Calculated properties

When ScMg7N2 [P-3m1] (spin-orbit: if heavy) is calculated with r²SCAN, the lowest principal value of ρe-ph at room temperature from r2SCAN with any correction for spin-orbit interaction is 8.83 micro-ohm cm, the ratio of worst-direction to best-direction resistivity in r2SCAN, after any SOC correction is 82.28, the ρph(77 K) from Ziman's formula (r2SCAN, with any SOC correction) is 1.53 micro-ohm cm, the d ln ρe-ph/dT at room temperature (r2SCAN, SOC-corrected where applicable) is 0.387 % per K, the Drude relaxation time at room temperature (r2SCAN, with any spin-orbit correction) is 22.1 fs and the Drude plasma energy at the r2SCAN level, with any correction for the spin-orbit interaction is 4.10 eV.